Calculated properties

Compound  Case  Functional  Shortest bond from adsorbate O to surface Co [Å]  Largest change in C-O bond length on adsorption [Å]
BuOH adsorbed on bare Co(0001)  coverage 1.19 per nm², intact  r²SCAN+rVV10  2.12  0.021